Computed values

r2SCAN+rVV10 on rescaled rev-vdW-DF2 geometries predicts that carbon interstitial in the subsurface region of ZrSi2(021) (Si-terminated) (axes c < a < b, 1.6 C atoms/nm², most stable site within 2.58 Å below the surface) (remark: the same calculation in rev-vdW-DF2 missed its lab check on pure metals; a host atom moved far off its site) has an absorption energy (C taken from gaseous CH4 minus 2 H2, negative if exothermic) of 2.36 eV and an energy relative to C on the surface of 0.78 eV.

RPBE on rescaled rev-vdW-DF2 geometries predicts that subsurface interstitial Cl under the Si-terminated C49-TiSi2(021) surface (axes a < c < b, 1.2 Cl atoms/nm², most stable site up to 2.37 Å deep) (remark: the same calculation in rev-vdW-DF2 missed its lab check on pure metals; the real surface would probably be partly covered by its own adatoms; metastable, as a structure with a displaced host atom lies over 1 eV lower) has an absorption energy (Cl taken from gaseous HCl minus ½ H2, negative if exothermic) of 5.69 eV and an energy relative to Cl on the surface of 6.66 eV.

BEEF-vdW on rescaled rev-vdW-DF2 geometries predicts that carbon interstitial in the subsurface region of Al3Ti(110) (Al-terminated) (1.4 C atoms/nm², lowest-energy site within 2.15 Å below the surface) (remark: the same calculation in rev-vdW-DF2 missed its lab check on pure metals) has an absorption energy (C taken from gaseous CH4 minus 2 H2, negative if exothermic) of 1.34 eV and an energy relative to C on the surface of -0.95 eV.

rev-vdW-DF2 predicts that nitrogen interstitial in the subsurface region of NbSi2(10-12) (Si-terminated) (1.0 N atoms/nm², lowest-energy site within 2.15 Å below the surface) (remark: this method missed its lab check on pure metals) has an absorption energy (N taken from gaseous NH3 minus 3/2 H2, negative if exothermic) of 0.88 eV and an energy relative to N on the surface of 1.33 eV.